1. CsAgPu2S4 (space group Cmcm, orthorhombic): r2SCAN+rVV10 heat of formation -1.68 eV atom⁻¹
2. Mg2PdPt5 (space group Pbam, orthorhombic): r2SCAN meta-GGA heat of formation -0.60 eV atom⁻¹
3. Ca3YIn2 (space group Pmc21, orthorhombic): r2SCAN meta-GGA heat of formation -0.47 eV atom⁻¹
4. C9H16DyNaO9 (space group P-1, triclinic): r2SCAN+rVV10 heat of formation -0.93 eV atom⁻¹